First-principles data

According to r²SCAN+U, Pa2Ni3O8 (#12) has a largest spin moment within a sphere of 1.70 μB.

According to DFT-r2SCAN, GdCN2Cl (#11) has a largest spin moment within a sphere of 6.91 μB.

At the DFT-r2SCAN level, Pt2IrV3 (#123) shows a largest spin moment within a sphere of 1.01 μB.

According to r²SCAN+U, MoWFe2Sr4O12 (#2) has a largest spin moment within a sphere of 3.88 μB.

According to DFT-r2SCAN, TiNbV (P4/nmm) has a largest spin moment within a sphere of 1.69 μB.

According to DFT-r2SCAN, MgTi3 (P-6m2) has a largest spin moment within a sphere of 0.45 μB.

At the DFT-r2SCAN level, Zn3CoZr (#11) shows a largest spin moment within a sphere of 1.49 μB.

At the r²SCAN+rVV10 level, RbNaOsCl6 (C2) shows a largest spin moment within a sphere of 1.20 μB.

At the DFT-r2SCAN level, PtCoLa2 (#38) shows a largest spin moment within a sphere of 1.38 μB.

At the DFT-r2SCAN level, In4IrEu (#51) shows a largest spin moment within a sphere of 6.82 μB.

At the DFT-r2SCAN level, Au2AgMn (#119) shows a largest spin moment within a sphere of 4.34 μB.

At the DFT-r2SCAN level, V2P5 (#62) shows a largest spin moment within a sphere of 0.33 μB and a best other order less best altermagnet of -1.0 meV per magnetic atom.